r2SCAN meta-GGA gives Li<sub>2</sub>ThGeSe<sub>4</sub> in No. 10 (in the Li<sub>2</sub>ThSnSe<sub>4</sub> lattice) a lowest zone-center optical phonon frequency (negative if imaginary) of -97.65 cm-1, a direction-averaged optical dielectric constant of 7.778 and a zero-frequency electronic refractive index (directional average) of 2.789.
PET-OMAD-S (machine-learned potential) predicts that Cd<sub>3</sub>ZnO<sub>4</sub> in No. 6 (under +1.8% shear between [001] and [010]) has a lowest zone-center optical phonon frequency (negative if imaginary) of 43.97 cm-1.
DFT (PBEsol) gives 1T-palladium diselenide in No. 164 (+2% [0001] uniaxial strain, lateral dimensions fixed) a lowest zone-center optical phonon frequency (negative if imaginary) of 113.8 cm-1.
HSE06 hybrid DFT gives Cd<sub>2</sub>Zn<sub>3</sub>SSe<sub>4</sub> in No. 160 (-4.5% biaxial strain in (11-20), no Poisson relaxation) a lowest zone-center optical phonon frequency (negative if imaginary) of 22.58 cm-1.
r2SCAN meta-GGA predicts that ilmenite-type LiNbO3 in R-3 has a lowest zone-center optical phonon frequency (negative if imaginary) of 173.6 cm-1, a direction-averaged optical dielectric constant of 4.152, a zero-frequency electronic refractive index (directional average) of 2.038 and a refractive index difference n<sub>e</sub> − n<sub>o</sub> of -0.387. Measurements on LiNbO3 (R3c) find an electronic permittivity of 4.5 (single crystal, at 1060 nm, square of refractive index at 1.06 um), a refractive index of 2.2 (at 1060 nm, 298 K) and a size of the birefringence of 0.09 (single crystal, at 589 nm).
DFT (PBEsol) gives γ-TaNO a lowest zone-center optical phonon frequency (negative if imaginary) of 68.23 cm-1, a direction-averaged optical dielectric constant of 7.494 and a zero-frequency electronic refractive index (directional average) of 2.737.
PET-OMat-S (machine-learned potential) gives BeO in Pm-3n (at 5 GPa) a lowest zone-center optical phonon frequency (negative if imaginary) of 325.7 cm-1, an average lattice thermal conductivity at 300 K of 70.57 W/(m·K) and an average lattice thermal conductivity of the isotopically pure crystal at 300 K of 70.76 W/(m·K). Experiment gives BeO (P63mc) at ambient pressure a thermal conductivity of 272 W/(m K) (ceramic, 300 K, 2% porosity).
HSE06 hybrid DFT predicts that CdZnSi<sub>2</sub>As<sub>4</sub> in No. 82 (under biaxial strain of +1% in the (100) plane) has a lowest zone-center optical phonon frequency (negative if imaginary) of 64.70 cm-1.